Computed values

the surface step Al(hfac)* → Al* + hfac* on Rh(100) (hfac: hexafluoroacetylacetonate) was studied in rev-vdW-DF2 (remark: a lower path, on which other bonds change too, may exist), where its Al-O distance in the transition state (breaking bond) equals 3.49 Å, its magnitude of the transition state's imaginary frequency (rigid slab) equals 95 cm-1, its net Bader charge on the adsorbate in the transition state equals 0.02 e and its zero-point correction to the forward barrier equals -0.02 eV.